Calculated properties

With r²SCAN+rVV10, we obtain for CaLaAgTe2Se (Cmcm) an elastic constant (C44) of 10.5 GPa, an elastic constant (C55) of 21.1 GPa and an elastic constant (C66) of 28.5 GPa.
With r²SCAN, we obtain for Ga$_3$RhZr$_2$ (Cm) an elastic constant (C11) of 226 GPa, an elastic constant (C12) of 107 GPa, an elastic constant (C13) of 82.9 GPa, an elastic constant (C22) of 198 GPa, an elastic constant (C23) of 114 GPa and an elastic constant (C33) of 199 GPa.
With r²SCAN, we obtain for MgCaSi$_2$ (Pnma) an elastic constant (C11) of 113 GPa, an elastic constant (C12) of 31.3 GPa, an elastic constant (C13) of 32.2 GPa, an elastic constant (C22) of 112 GPa, an elastic constant (C23) of 32.8 GPa and an elastic constant (C33) of 101 GPa.
With r²SCAN+rVV10, we obtain for MgCl$_2$·H$_2$O (Pnma) an elastic constant (C44) of 6.4 GPa, an elastic constant (C55) of 10.7 GPa and an elastic constant (C66) of 0.8 GPa.
With r²SCAN, we obtain for PtIrW$_2$ (Pmmm) an elastic constant (C44) of 219 GPa, an elastic constant (C55) of 92.9 GPa and an elastic constant (C66) of 226 GPa.
With r²SCAN+rVV10, we obtain for C28H34N4O2 (P-1) an elastic constant (C44) of 12.9 GPa, an elastic constant (C55) of 6.7 GPa, an elastic constant (C66) of 5.8 GPa, an elastic constant (C14) of 1.3 GPa, an elastic constant (C15) of 2.1 GPa and an elastic constant (C16) of -1.2 GPa.
With r²SCAN+rVV10, we obtain for TbTlP$_2$Se$_6$ (P2$_1$) an elastic constant (C11) of 59.5 GPa, an elastic constant (C12) of 21.4 GPa, an elastic constant (C13) of 19.2 GPa, an elastic constant (C22) of 48.7 GPa, an elastic constant (C23) of 22.6 GPa and an elastic constant (C33) of 37.4 GPa.
Calculations on C$_3$H$_8$N$_4$O$_2$ (P2$_1$/c) with r²SCAN+rVV10 yield an elastic constant (C44) of 13.7 GPa, an elastic constant (C55) of 6.1 GPa, an elastic constant (C66) of 6.0 GPa, an elastic constant (C15) of -0.7 GPa, an elastic constant (C25) of -0.1 GPa and an elastic constant (C35) of 4.4 GPa.
Calculations on PtPd$_4$Nb$_2$ (C2/m) with r²SCAN yield an elastic constant (C46) of 6.7 GPa.
Calculations on Ga$_3$Rh$_2$Ca$_2$ (C2/m) with r²SCAN yield an elastic constant (C46) of 3.7 GPa.
With r²SCAN+U, we obtain for MnZn$_2$O$_4$ (P4$_3$22) an elastic constant (C11) of 296 GPa, an elastic constant (C12) of 115 GPa, an elastic constant (C13) of 150 GPa, an elastic constant (C33) of 235 GPa, an elastic constant (C44) of 90.8 GPa and an elastic constant (C66) of 53.6 GPa.
With r²SCAN, we obtain for MoBi$_6$O$_{12}$ (R$\bar{3}$) an elastic constant (C15) of -5.9 GPa.
With r²SCAN, we obtain for Y2PdGe (Amm2) an elastic constant (C44) of 26.5 GPa, an elastic constant (C55) of 60.2 GPa and an elastic constant (C66) of 56.7 GPa.
With r²SCAN, we obtain for In$_3$AgIr$_2$Y$_3$ (P$\bar{6}$2m) an elastic constant (C11) of 147 GPa, an elastic constant (C12) of 80.9 GPa, an elastic constant (C13) of 87.2 GPa, an elastic constant (C33) of 122 GPa and an elastic constant (C44) of 57.1 GPa.
With r²SCAN, we obtain for Li$_2$B$_6$O$_9$F$_2$ (Cc) an elastic constant (C11) of 68.4 GPa, an elastic constant (C12) of 54.7 GPa, an elastic constant (C13) of 25.7 GPa, an elastic constant (C22) of 78.9 GPa, an elastic constant (C23) of 20.1 GPa and an elastic constant (C33) of 80.8 GPa.
With r²SCAN, we obtain for AlRu$_4$Mn$_3$ (Pmmm) an elastic constant (C11) of 312 GPa, an elastic constant (C12) of 167 GPa, an elastic constant (C13) of 163 GPa, an elastic constant (C22) of 393 GPa, an elastic constant (C23) of 74.1 GPa and an elastic constant (C33) of 390 GPa.